| Crystal | System | Method | Remark | Result |
|---|---|---|---|---|
| polar orthorhombic (Pca21) Hf0.5Zr0.5O2 with Al on 3.12% of the cation sites, Ga on 3.12% of the cation sites and compensating vacancies on 1.56% of the O sites | stress-free, one quasi-random Hf15Zr15AlGaO63 cell, uniform polarization reversal through the tetragonal structure | DFT-PBEsol | not checked against measurements; the tetragonal structure is distorted | polarisation switching barrier 45.0 meV per formula unit; energy of the polarization-reversed state with respect to the starting state, for a fixed dopant arrangement 32.9 meV per formula unit; Ps = ΔP/2 along the c axis 45.6 μC cm⁻² |
| w-AlN:La with La at 16.7% of cation sites | (0001) film biaxially strained by -1%, one Al₄₀La₈N₄₈ SQS, P reversal in 48 f.u., lowest path found, path unconstrained | r²SCAN+rVV10 | not checked against measurements | polarisation switching barrier 48.8 meV per formula unit |
| polar orthorhombic (Pca21) ZrO₂ with Sr on 3.12% of the cation sites and compensating vacancies on 1.56% of the O sites | film orientation (111), biaxial strain -1%, one Zr₃₁SrO₆₃ SQS, switching path: uniform, via Pbcm, oxygen through the cation planes | r²SCAN+rVV10 | not checked against measurements | polarisation switching barrier 123.1 meV per formula unit; energy of the polarization-reversed state with respect to the starting state, for a fixed dopant arrangement -0.6 meV per formula unit; Ps = ΔP/2 along the c axis 63.3 μC cm⁻²; out-of-plane spontaneous polarisation 37.3 μC cm⁻² |
| polar orthorhombic (Pca21) ZrO₂ with Yb on 6.25% of the cation sites and compensating vacancies on 1.56% of the O sites | cell relaxed to zero stress, single Zr₃₀Yb₂O₆₃ SQS, all units switched together through Pbcm, oxygen penetrating the cation planes | r²SCAN+rVV10 | not checked against measurements | polarisation switching barrier 134.9 meV per formula unit; energy of the polarization-reversed state with respect to the starting state, for a fixed dopant arrangement 2.0 meV per formula unit; Ps = ΔP/2 along the c axis 66.5 μC cm⁻² |
| wurtzite AlN with 41.7% Sc on the cation sublattice, the Sc atoms filling neighboring basal planes in turn | free of stress, Al₂₈Sc₂₀N₄₈ per cell, easiest unconstrained route found for 180° polarization switching in 48 formula units | DFT (r2SCAN) | not checked against measurements; its saddle is one of uniform reversal | polarisation switching barrier 54.0 meV per formula unit |
| polar orthorhombic (Pca21) Hf0.5Zr0.5O2 with Ca on 3.12% of the cation sites and compensating vacancies on 1.56% of the O sites | (111) film at -1% biaxial strain, one quasi-random Zr16Hf15CaO63 cell, uniform polarization reversal with the polar and spacer layers swapping roles | DFT (r2SCAN) | not checked against measurements | polarisation switching barrier 51.7 meV per formula unit; energy of the polarization-reversed state with respect to the starting state, for a fixed dopant arrangement 20.4 meV per formula unit; Ps = ΔP/2 along the c axis 49.0 μC cm⁻² |
| w-AlN:Gd with Gd at 33.3% of cation sites | (0001) film, +2% biaxial strain, Al₃₂Gd₁₆N₄₈ SQS cell, homogeneous polarization switching via the h-BN-like structure | DFT-PBEsol | not checked against measurements | polarisation switching barrier 244.0 meV per formula unit; energy of the polarization-reversed state with respect to the starting state, for a fixed dopant arrangement 1.4 meV per formula unit |
| w-AlN:Y with Y at 16.7% of cation sites | (0001) film biaxially strained by 0%, one Al₄₀Y₈N₄₈ SQS, P reversal in 48 f.u., lowest path found, path unconstrained | DFT (LDA) | not checked against measurements | polarisation switching barrier 64.3 meV per formula unit |
| polar orthorhombic (Pca21) HfO₂ with Y on 6.25% of the cation sites and compensating vacancies on 1.56% of the O sites | fully relaxed, one Hf₃₀Y₂O₆₃ SQS, lowest unconstrained polarization switching pathway found for 32 f.u. | r²SCAN+rVV10 | not checked against measurements | polarisation switching barrier 51.2 meV per formula unit |
| w-AlN:Gd with Gd at 16.7% of cation sites | (0001) film biaxially strained by +3%, one Al₄₀Gd₈N₄₈ SQS, P reversal in 48 f.u., lowest path found, path unconstrained | DFT-PBEsol | not checked against measurements | polarisation switching barrier 52.5 meV per formula unit |
| w-Al₀.₇₅Sc₀.₂₅N:Y with Y at 8.33% of cation sites | (0001) film biaxially strained by -3%, one Al₃₂Sc₁₂Y₄N₄₈ SQS, P reversal in 48 f.u., lowest path found, path unconstrained | DFT-PBEsol | not checked against measurements | polarisation switching barrier 66.1 meV per formula unit |
| polar orthorhombic (Pca21) Hf0.5Zr0.5O2 with Al on 3.12% of the cation sites, Y on 3.12% of the cation sites and compensating vacancies on 1.56% of the O sites | stress-free, one quasi-random Hf15Zr15AlYO63 cell, lowest unconstrained path found for polarization reversal in 32 formula units | HSE06 on r²SCAN+rVV10 geometries | not checked against measurements | polarisation switching barrier 28.1 meV per formula unit |